When Y3Ir [Cmcm] (at 6 GPa) is calculated with PBEsol, the density of states within about 0.2 eV of the Fermi level is 1.088 states/eV per atom. We ran PET-OMAD-S (machine-learned potential) on Sc4In4Te7Se [R3m] and found that its formation energy is -0.9 eV/atom. We ran r²SCAN+D3(BJ) on AgSb2Te4 [R-3m] (remark: doubtful) and found that its density of states within about 0.2 eV of the Fermi level is 0.427 states/eV per atom. When SrCaCu4O6 [Pmm2] is calculated with WC, the density of states within about 0.4 eV of the Fermi level is 0.299 states/eV per atom. We ran PBEsol on tetragonal perovskite SnTiO3 and found that its formation energy is -2.4 eV/atom. When LaAg4Al2 [I4/mmm] (on the lattice of LaPd4Al2) is calculated with r2SCAN, the density of states within about 0.2 eV of the Fermi level is 0.385 states/eV per atom. We ran SevenNet-0 (machine-learned potential) on La2AgAs2O [C2/m] (remark: doubtful: it relaxed to a cell whose proportions differ from the given one's by over 8%) and found that its lowest optical phonon at the zone centre (negative if imaginary) is 55.51 cm⁻¹. When Cd3SiO [Imma] is calculated with PBEsol, the volume is 18 Å³/atom.